Computed values

Q: What does MACE-MPA-0 (machine-learned potential) give for tetragonal SrLaRu2Sn2 [P4mm, #99]?
A: The shear modulus (Hill average) is 25.91 GPa, the Young's modulus (Hill average) is 66.15 GPa, the elastic constant C11 is 96.14 GPa, the elastic constant C12 is 38.77 GPa, the elastic constant C13 is 28.28 GPa and the elastic constant C33 is 69.70 GPa.

Task: estimate the MACE-MPA-0 (machine-learned potential) result for hexagonal BaCuSn [P6_3/mmc, #194].
Answer: shear modulus (Hill average) 14.24 GPa, Young's modulus (Hill average) 37.59 GPa, elastic constant C11 55.88 GPa, elastic constant C12 37.51 GPa, elastic constant C13 19.67 GPa and elastic constant C33 51.22 GPa

Q: What does PBEsol+D3(BJ) give for trigonal MgLaCuP2 [P3m1, #156]?
A: The shear modulus (Hill average) is 49.18 GPa, the Young's modulus (Hill average) is 125.0 GPa, the elastic constant C11 is 162.9 GPa, the elastic constant C12 is 50.10 GPa and the elastic constant C13 is 60.38 GPa.

Q: What does PET-OMAD-S (machine-learned potential) give for zinc-blende SiGe (under 1.5 GPa)?
A: The shear modulus (Hill average) is 46.44 GPa, the Young's modulus (Hill average) is 117.5 GPa, the elastic constant C11 is 127.2 GPa, the elastic constant C12 is 61.54 GPa, the elastic constant C44 is 58.55 GPa and the Poisson's ratio (Hill average) is 0.265.

Q: What does MACE-MPA-0 (machine-learned potential) give for cubic BaSrIn2O6 [Fm-3m, #225]?
A: The shear modulus (Hill average) is 40.62 GPa, the Young's modulus (Hill average) is 108.4 GPa, the highest zone-centre vibration of the computed cell is 654.7 cm⁻¹, the Poisson's ratio (Hill average) is 0.335, the longitudinal speed of sound in a polycrystal is 5.242 km/s and the transverse speed of sound in a polycrystal is 2.612 km/s.

Q: What does MACE-MPA-0+D3(BJ) (machine-learned potential) give for triclinic CaC2N2SeS [P-1, #2]?
A: The shear modulus (Hill average) is 8.56 GPa, the Young's modulus (Hill average) is 22.68 GPa, the highest zone-centre vibration of the computed cell is 2058 cm⁻¹, the Poisson's ratio (Hill average) is 0.325, the longitudinal speed of sound in a polycrystal is 3.587 km/s and the transverse speed of sound in a polycrystal is 1.827 km/s.

Task: estimate the PET-OMAD-S (machine-learned potential) result for LuScN2 [Cmmm].
Answer: shear modulus (Hill average) 155.7 GPa, Young's modulus (Hill average) 372.5 GPa, Poisson's ratio (Hill average) 0.197, longitudinal speed of sound in a polycrystal 6.909 km/s, transverse speed of sound in a polycrystal 4.246 km/s and elastic Debye temperature 610.7 K

Task: estimate the DFT (PBEsol) result for monoclinic MgHg3SeSTe2 [Pm, #6].
Answer: shear modulus (Hill average) 12.69 GPa, Young's modulus (Hill average) 34.82 GPa, Poisson's ratio (Hill average) 0.372, longitudinal speed of sound in a polycrystal 3.019 km/s, transverse speed of sound in a polycrystal 1.363 km/s and elastic Debye temperature 147.0 K